Calculated properties

Within MACE-MPA-0 (machine-learned potential), a (010)-oriented surface of C1 N2 V1 Zr2 [Imm2, No. 44] (6.7-Å-thick slab) is found to have a surface energy of 1.60 J/m2.
Cu substituting for Pd in YPdZn4 [F-43m] (1 in 4) was studied in r²SCAN, where its density of states within about 0.4 eV of the Fermi level equals 0.477 states/eV per atom.
Mn4 Ru1 Ta1 [F-43m, No. 216] was studied in TPSS (remark: doubtful: the average over energy may be far from the value at the Fermi level itself, and can even change the other way), where its density of states within about 0.4 eV of the Fermi level equals 1.219 states/eV per atom.
A (110)-oriented surface of Mn1 Nb1 Ru1 Ti1 [P4mm, No. 99] (19.3-Å-thick slab) was studied in PBEsol, where its surface energy equals 2.85 J/m2.
Ta2Ni3 [P4/nmm] was studied in PBEsol, where its volume equals 13.3 Å³/atom.
Within PBEsol, the (100) surface of LaFeIrSi2 [I-4m2] (10.2 Å film) is found to have a density of states within about 0.2 eV of the Fermi level of 0.687 states/eV per atom, a spin polarisation near the Fermi level of -20.88 % and a largest spin moment on one atom of 1.956 μB.
Within HSE06, Cd3 S1 Se1 Te1 [Cc, No. 9] is found to have a mean electron mass of 0.12 m_e.
Within r²SCAN+SOC, the neutral Al vacancy (site 2 of 5) in Al7 Cu1 Ni1 Pt3 [Amm2, No. 38] (24-atom simulation cell, with respect to the elemental phases) (remark: doubtful: it includes the strain energy of another functional's geometry) is found to have a defect formation energy of 2.60 eV.
P substituting for S (site 7 of 10) in Ta3NbMoS10 [Cm] (1 in 30) was studied in rVV10, where its substitution energy equals 2.06 eV.
Cd on the Li site in Li1 Mn1 O2 [Fddd, No. 70] (sublattice concentration 1/8) was studied in HSEsol, where its calculated widest gap near the Fermi level equals 1.749 eV, its calculated gap between filled and empty levels equals 1.749 eV, its net spin moment of the cell equals 1 μB and its largest spin moment on one atom equals 4.343 μB.
A (100)-oriented surface of Ga2 Nb1 Ta2 [P4/mbm, No. 127] (3.4-Å-thick slab) was studied in r²SCAN, where its calculated band gap equals 0.00 eV.
A (001)-oriented surface of Au2 Ni4 Si7 [C2/m, No. 12] (22.4-Å-thick slab) was studied in rMS-RPBEl, where its density of states within about 0.2 eV of the Fermi level equals 0.308 states/eV per atom.
A (11-20)-oriented surface of C2 P1 Si1 Zr4 [P-6m2, No. 187] (5.0-Å-thick slab) was studied in HSE06, where its work function equals 3.37 eV.
The neutral vanadium vacancy in Nb1 V1 W1 [Imma, No. 74] (36-atom supercell) was studied in SOGGA11, where its density of states within about 0.4 eV of the Fermi level equals 0.750 states/eV per atom.
Ca4 In2 O1 [I41/amd, No. 141] was studied in r²SCAN, where its density of states within about 0.4 eV of the Fermi level equals 0.286 states/eV per atom.
Within LDA, Ga2 S2 Se2 Zn1 [P-42m, No. 111] is found to have a volume of 21.4 Å³/atom.
Within PET-OMAD-S (machine-learned potential), a (101)-oriented surface of Au1 Ga1 Se2 [I-42m, No. 121] (5.1-Å-thick slab) is found to have a surface energy of 0.30 J/m2.
Ga1 Ir3 Si4 Y2 [P-4m2, No. 115] was studied in r²SCAN, where its lattice constant a equals 4.083 Å and its lattice constant c equals 10.10 Å.
Ru3 V1 [Pm-3m, No. 221] was studied in PET-OMat-S (machine-learned potential), where its lowest optical phonon at the zone centre (negative if imaginary) equals 129.7 cm⁻¹.
A neutral Pd-on-Te antisite in Pd3 Te2 [R32, No. 155] (35-atom host supercell, Pd-rich regime) was studied in r²SCAN, where its defect formation energy equals 1.74 eV.
Within r²SCAN+SOC, Zr on the Pt site in L12 PtCu3 (sublattice concentration 1/8) is found to have a density of states within about 0.4 eV of the Fermi level of 0.410 states/eV per atom.
Within PET-MAD-S 1.6 (machine-learned potential), Sb substituting for Se in Cd4AsSe2I [I-42m] (1 in 8) is found to have a substitution energy of 1.80 eV.
Ta on the Nb site in alpha-NbPd3 (sublattice concentration 1/9) was studied in PET-OMAD-S (machine-learned potential), where its substitution energy equals -0.24 eV.
Within BEEF-vdW, Pb on the Bi site in At1 Bi2 Lu1 O4 [P4/mmm, No. 123] (sublattice concentration 1/8) (remark: doubtful) is found to have a net spin moment of the cell of 0.332 μB and a largest spin moment on one atom of 0.077 μB.